[optB88-vdW] intermetallic Ba2AuCu in R3m: wavenumber of the lowest-lying optical phonon at the Brillouin zone centre (negative if imaginary) = 53.59 1/cm
[r2SCAN meta-GGA] LiBSe2 in I-42d, at 4.5 GPa: calculated min. direct gap = 2.124 eV
[PET-OMat-S (machine-learned potential)] ordered MgS0.2Se0.8 in R3m: arithmetic mean of the Voigt and Reuss shear moduli = 15.86 GPa, E_VRH = 42.69 GPa, single-crystal elastic constant C11 = 71.75 GPa, single-crystal elastic constant C12 = 35.47 GPa, single-crystal elastic constant C13 = 30.87 GPa, single-crystal elastic constant C33 = 78.04 GPa
[CAM-B3LYP+SOC] ordered Al1.5Ga0.5SbBi in Fmm2, uniaxial strain ε = -1% along [010]: calculated min. direct gap = 2.409 eV, strain energy per atom = 0.845 meV/atom, uniaxial stress σ (positive in tension) = -0.896 GPa
[r2SCAN meta-GGA] lanthanum nickel aluminum germanide (LaNiAl4Ge2) in R-3m, (0001) plane strained biaxially by -2%: average volume per atom = 19 A^3/atom
[r2SCAN meta-GGA] ordered In0.5Al0.5N in R-3m, at 12 GPa (remark: without LO-TO splitting): maximum zone-center phonon frequency (no LO-TO splitting) = 680 1/cm
[DFT (PBEsol)] intermetallic TaIrPtAl in R3m, constrained to the TaIrCoAl lattice: average DOS within approximately ±0.4 eV of the Fermi level = 0.804 states/eV per atom, maximum phonon frequency at Γ (simulation cell) = 317.4 1/cm
[SevenNet-0 (machine-learned potential)] intermetallic MgLaPdAg in R3m: single-crystal elastic constant C44 = 19.83 GPa, Poisson's ratio (Hill) = 0.379, isotropic aggregate VP = 3.515 km/s, transverse wave speed cT in a polycrystalline solid = 1.550 km/s, Debye temperature from elastic wave velocities = 182.9 K